Simulation summary

- Cs3(B12H12)Br (space group R-3m), holes: r2SCAN + spin-orbit coupling maximum power factor divided by relaxation time at 300 K 13 ×10¹⁰ W/(m K² s), maximum power factor divided by relaxation time at 600 K 17 ×10¹⁰ W/(m K² s), maximum power factor divided by relaxation time at 900 K 16 ×10¹⁰ W/(m K² s)
- SrMgP₃O₂N₅ (space group P2₁/c): r²SCAN (remark: without LO-TO splitting) highest Γ-point phonon frequency 1198 cm⁻¹
- LaNiTeO6 (space group C2): r2SCAN+U and HSE06 (remark: signs depend on the cell's orientation) piezoelectric charge constant (d14) -10.4 pC/N, piezoelectric charge constant (d16) -16.3 pC/N, piezoelectric charge constant (d21) -5.4 pC/N, piezoelectric charge constant (d22) 5.1 pC/N, piezoelectric charge constant (d23) 2.1 pC/N, piezoelectric charge constant (d25) 9.9 pC/N
- BiGaZrO₅ (space group C2/c), electron transport: HSE06 + spin-orbit coupling Seebeck coefficient (1e+18 cm⁻³ doping, 900 K) -738 μV/K, Seebeck coefficient (1e+19 cm⁻³ doping, 900 K) -540 μV/K, Seebeck coefficient (1e+20 cm⁻³ doping, 900 K) -342 μV/K, Seebeck coefficient (1e+21 cm⁻³ doping, 900 K) -150 μV/K